Fddd SrN6(011) on F-43m LiAlSi(110) by r2SCAN+rVV10 with HSE06 band edges → VBM of SrN6 relative to LiAlSi -3.63 eV, CBM of SrN6 relative to LiAlSi 0.819 eV
Fm-3m NaH(100) on I-42d CuInS2(101) by r2SCAN+rVV10 with HSE06 band edges → VBM of NaH relative to CuInS2 -0.651 eV, CBM of NaH relative to CuInS2 3.06 eV
P-3m1 HfSe2(0001) on I-42d CuInS2(101) by r2SCAN+rVV10 with HSE06 band edges → VBM of HfSe2 relative to CuInS2 -0.252 eV, CBM of HfSe2 relative to CuInS2 -0.442 eV
P41212 TeO2(101) on R-3m AgInO2(01-12) by r2SCAN+rVV10 with HSE06 band edges → VBM of TeO2 relative to AgInO2 -0.880 eV, CBM of TeO2 relative to AgInO2 1.63 eV
P4/nmm BiOI(001) on P4/nmm BiOCl(001) by r2SCAN+rVV10 with HSE06 band edges → VBM of BiOI relative to BiOCl 1.14 eV, CBM of BiOI relative to BiOCl -0.210 eV
Ia-3 Mg3P2(100) on I4/mmm BaO2(001) by r2SCAN+rVV10 with HSE06 band edges → VBM of Mg3P2 relative to BaO2 1.63 eV, CBM of Mg3P2 relative to BaO2 0.00229 eV
Fd-3m MgIn2S4(100) on P4/nmm LaCuOS(001) by r2SCAN+rVV10 with HSE06 band edges → VBM of MgIn2S4 relative to LaCuOS -2.07 eV, CBM of MgIn2S4 relative to LaCuOS -2.20 eV
P-3m1 Ag2BaS2(10-11) on Pnnm RuSb2(010) by r2SCAN+rVV10 with HSE06 band edges → VBM of Ag2BaS2 relative to RuSb2 -0.385 eV, CBM of Ag2BaS2 relative to RuSb2 1.08 eV